Computed values

compound	system	functional	remark	stable charge state at the Si VBM [e]	stable charge state at the Si CBM [e]
near-interfacial V_Si center in a SiO2-on-Si(111) stack	3.8 Å into the Si from interface 2, at a site bonded to 4 Si	TASK	one site in one model; shallow levels aren't counted; the defect moves or rebonds away from this site; a nearby site is lower; a lower state of another sort isn't counted; includes a wider rearrangement of the stack	2	-2